Computed values

Q: What does r2SCAN+rVV10 give for C$_{16}$H$_{12}$Ag$_2$N$_8$ (space group P-1)?
A: The modulus of elasticity in shear is 6.1 GPa, the modulus of elasticity is 16.1 GPa, the lateral contraction ratio ν is 0.33, the ρ$_{calc}$ is 2.09 g cm⁻³, the K is 12.6 GPa and the Ranganathan–Ostoja-Starzewski anisotropy index is 4.8.

Q: What does r²SCAN give for Pt2In2Ga (space group Immm)?
A: The modulus of elasticity in shear is 42.9 GPa, the modulus of elasticity is 116 GPa, the lateral contraction ratio ν is 0.35, the ρ$_{calc}$ is 12.3 g cm⁻³, the K is 127 GPa and the Ranganathan–Ostoja-Starzewski anisotropy index is 1.8.

Task: estimate the r²SCAN result for Ge1 Mn1 Rh1 Ti1 (space group F-43m).
Answer: modulus of elasticity in shear 117 GPa, modulus of elasticity 298 GPa, lateral contraction ratio ν 0.28, ρ$_{calc}$ 8.81 g cm⁻³, K 223 GPa and Ranganathan–Ostoja-Starzewski anisotropy index 0.00

Q: What does r²SCAN give for Ge1 Ni4 P3 Y2 (space group P-4m2)?
A: The modulus of elasticity in shear is 59.5 GPa, the modulus of elasticity is 158 GPa, the lateral contraction ratio ν is 0.32, the ρ$_{calc}$ is 6.64 g cm⁻³, the K is 150 GPa and the Ranganathan–Ostoja-Starzewski anisotropy index is 0.22.

Q: What does r²SCAN give for Al2 Ba5 Ge7 (space group C2/m)?
A: The modulus of elasticity in shear is 27.8 GPa, the modulus of elasticity is 68.1 GPa, the lateral contraction ratio ν is 0.22, the ρ$_{calc}$ is 5.08 g cm⁻³, the K is 40.8 GPa and the Ranganathan–Ostoja-Starzewski anisotropy index is 0.04.

Q: What does r²SCAN give for La2 P4 Si1 (space group P2$_1$/m)?
A: The modulus of elasticity in shear is 33.3 GPa, the modulus of elasticity is 84.5 GPa, the lateral contraction ratio ν is 0.27, the ρ$_{calc}$ is 4.43 g cm⁻³, the K is 59.9 GPa and the Ranganathan–Ostoja-Starzewski anisotropy index is 0.51.

Task: estimate the r²SCAN result for C1 P3 S3 Y8 (space group R-3m).
Answer: modulus of elasticity in shear 59.0 GPa, modulus of elasticity 144 GPa, lateral contraction ratio ν 0.22, ρ$_{calc}$ 4.43 g cm⁻³, K 86.7 GPa and Ranganathan–Ostoja-Starzewski anisotropy index 0.40

Task: estimate the r²SCAN result for Ca3 K2 O10 Si3 (space group C2/c).
Answer: modulus of elasticity in shear 50.8 GPa, modulus of elasticity 126 GPa, lateral contraction ratio ν 0.24, ρ$_{calc}$ 3.10 g cm⁻³, K 79.3 GPa and Ranganathan–Ostoja-Starzewski anisotropy index 0.42

Q: What does r2SCAN+U+rVV10 give for TlFeI3 (space group Pnma)?
A: The modulus of elasticity in shear is 12.2 GPa, the modulus of elasticity is 31.2 GPa, the lateral contraction ratio ν is 0.28, the ρ$_{calc}$ is 6.31 g cm⁻³, the K is 23.6 GPa and the Ranganathan–Ostoja-Starzewski anisotropy index is 0.58.

Task: estimate the r²SCAN result for La1 Mg2 N4 Ta1 (space group Pmn2$_1$).
Answer: modulus of elasticity in shear 44.0 GPa, modulus of elasticity 117 GPa, lateral contraction ratio ν 0.33, ρ$_{calc}$ 5.87 g cm⁻³, K 110 GPa and Ranganathan–Ostoja-Starzewski anisotropy index 0.66

Q: What does r²SCAN give for Ag1 Bi1 Cu4 (space group F-43m)?
A: The modulus of elasticity in shear is 38.9 GPa, the modulus of elasticity is 105 GPa, the lateral contraction ratio ν is 0.35, the ρ$_{calc}$ is 10.5 g cm⁻³, the K is 113 GPa and the Ranganathan–Ostoja-Starzewski anisotropy index is 0.07.

Task: estimate the r²SCAN result for Al1 Ga1 Pt1 Ru1 (space group Pmmm).
Answer: modulus of elasticity in shear 101 GPa, modulus of elasticity 264 GPa, lateral contraction ratio ν 0.30, ρ$_{calc}$ 11.8 g cm⁻³, K 220 GPa and Ranganathan–Ostoja-Starzewski anisotropy index 0.19